HSE06 run on K3Na2Au3Hf4O12 (space group C2/m) finished: theoretical direct gap Eg^dir = 3.42 eV, theoretical band-gap energy (incl. SOC) = 3.21 eV